When the aqueous cleavage of the Si-C bond of SiF3-CH3 (a cluster model of a low-k organosilicate) by acid hydrolysis with H3O⁺ (1 further explicit water, etchant at 1 mol/L, associative path) is calculated with ωB97M-V/SMD//B3LYP-D4 (remark: this method missed its lab check; no saddle was found, so a constrained structure stands in for it; in ωB97M-V/SMD it lies below a neighboring minimum, so is no barrier from that side; with so few waters the separated reactants lie too high, so the etchant seems too reactive), the ΔG of TS1 for Si-O bond formation at 25 °C with respect to the separate reactants is 74.4 kJ mol⁻¹.
When the aqueous oxidation of the Si-Ge bond of SiH-Ge at a corner of a ten-atom cage cut from silicon and capped with H, as on a (111) face, with Si elsewhere (a cluster model of SiGe) by H2O2 (3 further explicit waters, etchant at 1 mol/L, multistep oxidation) is calculated with PBE0-D3(BJ)/SMD//B3LYP-D4 (remark: this method missed its lab check; in ωB97M-V/SMD it lies below a neighboring minimum, so is no barrier from that side), the ΔG$_{TS1}$ vs. isolated reactants (Si–O bond making plus 2 H transfers, T = 25 °C) is 91.0 kJ mol⁻¹.
When aq. H$_{2}$O$_{2}$ oxidation of InCl$_{2}$(H$_{2}$O)-NH$_{2}$ (In-N bond, InN cluster model) (3 further explicit waters, etchant at 1 mol/L, multistep oxidation) is calculated with r2SCAN-D4/SMD//B3LYP-D4 (remark: this method missed its lab check; no saddle was found, so a constrained structure stands in for it; includes the metal's uptake of water; the metal may hold too few waters), the ΔG of TS1 for In-O bond formation at 25 °C with respect to the separate reactants is 31.5 kJ mol⁻¹.
When nucleophilic cleavage of the Si–Br bond in SiH$_{2}$(SiH$_{3}$)–Br (a cluster model for Si following a halogen etch) by the F⁻ anion in aqueous media (3 further explicit waters, etchant at 1 mol/L, associative path) is calculated with DLPNO-CCSD(T)/CBS//B3LYP-D4 plus ωB97M-V/SMD solvation (remark: this method missed its lab check; no saddle was found, so a constrained structure stands in for it), the ΔG of TS1 for Si-F bond formation at 25 °C with respect to the separate reactants is 33.8 kJ mol⁻¹ and the G$_{rel}$(TS2) at 25 °C (Si–Br bond rupture, isolated reactants = 0) is -9.8 kJ mol⁻¹.
When aqueous-phase germanium–oxygen bond cleavage by H$_{3}$PO$_{4}$ in germanium modeled as the GeH(GeH$_{3}$)$_{2}$–OH cluster (3 further explicit waters, etchant at 1 mol/L, associative path) is calculated with ωB97M-V/SMD//B3LYP-D4 (remark: this method missed its lab check; no saddle was found, so a constrained structure stands in for it), the ΔG of TS1 for Ge-O bond formation at 25 °C with respect to the separate reactants is 46.8 kJ mol⁻¹ and the G$_{rel}$(TS2) at 25 °C (Ge–O bond rupture, isolated reactants = 0) is 13.1 kJ mol⁻¹.
We ran DLPNO-CCSD(T)/CBS//B3LYP-D4 plus ωB97M-V/SMD solvation on the aqueous cleavage of the Si-F bond of Si(SiH3)3-F (a cluster model of silicon after a halogen's etch) by water (helped by HF) (3 further explicit waters, etchant at 1 mol/L, associative path) (remark: this method missed its lab check; no saddle was found, so a constrained structure stands in for it) and found that its ΔG of TS1 for Si-O bond formation at 25 °C with respect to the separate reactants is 56.5 kJ mol⁻¹.
When the aqueous oxidation of the Ge-Ge bond of GeH(OH)2-GeH3 (a cluster model of germanium) by H2O2 (3 further explicit waters, etchant at 1 mol/L, multistep oxidation) is calculated with ωB97M-V/C-PCM//B3LYP-D4 (remark: this method missed its lab check; in ωB97M-V/SMD it lies below a neighboring minimum, so is no barrier from that side), the ΔG$_{TS1}$ vs. isolated reactants (Ge–O bond making plus 2 H transfers, T = 25 °C) is 82.8 kJ mol⁻¹.
We ran r2SCAN-D4/SMD//B3LYP-D4 on Si–Si bond cleavage by water in the presence of aqueous F⁻ in the Si model cluster SiH$_{2}$(SiH$_{3}$)-SiH$_{3}$ (3 further explicit waters, etchant at 1 mol/L, direct path with no adduct) (remark: this method missed its lab check; no saddle was found, so a constrained structure stands in for it) and found that its ΔG‡ relative to separated reactants at 25 °C (TS1: Si–O forming, Si–Si breaking, H transfer) is 116.0 kJ mol⁻¹.
We ran PBE0-D3(BJ)/SMD//B3LYP-D4 on the breaking of the Si–C bond in Si(CH$_{2}$SiH$_{3}$)$_{2}$F-CH$_{2}$SiH$_{3}$ (model cluster for SiC or SiCO) by aqueous HF (3 further explicit waters, etchant at 1 mol/L, associative path) (remark: this method missed its lab check; in ωB97M-V/SMD it lies below a neighboring minimum, so is no barrier from that side) and found that its ΔG$_{TS1}$ vs. isolated reactants (Si–F bond making plus 2 H transfers, T = 25 °C) is 62.6 kJ mol⁻¹.
We ran ωB97M-V/SMD//B3LYP-D4 on the H$_{3}$PO$_{4}$-aided reaction of Si(NH$_{2}$)$_{2}$(OH)-NHSiH$_{3}$ (SiN cluster model) with liquid water to break the Si-N bond (3 further explicit waters, etchant at 1 mol/L, associative path) (remark: this method missed its lab check; the vibrations don't confirm a saddle) and found that its ΔG of TS1 for Si-O bond formation at 25 °C with respect to the separate reactants is 14.4 kJ mol⁻¹.
When Si–C acid hydrolysis by H$_{3}$O⁺(aq) in SiC or SiCO modeled as a SiF$_{3}$-CH$_{2}$SiH$_{3}$ cluster (3 further explicit waters, etchant at 1 mol/L, associative path) is calculated with ωB97M-V/SMD//B3LYP-D4 (remark: this method missed its lab check; in ωB97M-V/SMD it lies below a neighboring minimum, so is no barrier from that side; the vibrations don't confirm a saddle; probably too high, as the hydronium must stay beside the bond), the ΔG of TS1 for Si-O bond formation at 25 °C with respect to the separate reactants is 61.4 kJ mol⁻¹.
We ran ωB97M-V/C-PCM//B3LYP-D4 on the aqueous oxidation of the Si-Si bond of SiH2(OH)-SiH2PH2 (a cluster model of phosphorus-doped silicon) by H2O2 (3 further explicit waters, etchant at 1 mol/L, multistep oxidation) (remark: this method missed its lab check; in ωB97M-V/SMD it lies below a neighboring minimum, so is no barrier from that side) and found that its Gibbs free energy of the first transition state (Si-O bond formation and H transfer) relative to the separated reactants at 25 °C is 76.1 kJ mol⁻¹.